Calculated properties

According to r²SCAN+rVV10, the band of the Hf-Cl stretch of Cl bonded to Hf (mixed with the Hf-O stretch of OH bonded to Hf and Si; the lower in wavenumber of 2 such; one mode per cell) at the reacting site after the step O-HfCl3* + MeOH → O-HfCl2(OMe)* + HCl (earlier: HfCl4 binds at O-H and loses Cl as HCl) on hydroxylated α-cristobalite SiO2(101) (single silanols, 4.9 OH/nm²) (cell covering 1.6 square nanometres) (remark: the product may have lower forms; less sure, as it couples to atoms that were held) has an assigned motion's contribution to the vibrational band of 59 %.